With PBE0@PBE, we obtain for a (010) slab of Ga2AlN3 [Immm] (4.2 Å thick film) an ionization potential of 5.67 eV.

With HSE06@PBE, we obtain for a sheet of hexagonal GaTe [P63/mmc] (1 layer) an ionization potential of 5.64 eV. Experiment gives GaTe (C2/m) an ionisation energy of 4.95 eV.

With MS2, we obtain for the (110) surface of rock-salt LiCl [Fm-3m] (5.4 Å film) an ionization potential of 6.58 eV.

Calculations on a two-dimensional crystal of HfSSe [P3m1] (number of layers: 3) with MS2 (remark: doubtful) yield an ionization potential of 5.90 eV.

With HSE06, we obtain for a (11-20) slab of GaAl3As3Bi [R3m] (10.3 Å thick film) an ionization potential of 5.00 eV.

Calculations on a substitutional iron impurity at the platinum site (site 1 of 3) in a sheet of Pt4SSe7 (substitution level 1/8) with PBE (remark: doubtful) yield an ionization potential of 5.28 eV.

With LDA, we obtain for a (001) slab of SnF2 (tin difluoride) [P41212] (10.6 Å thick film) an ionization potential of 5.66 eV.

Calculations on a two-dimensional crystal of WMoS4 [Pmmn] (number of layers: 3) with PBE yield an ionization potential of 5.22 eV.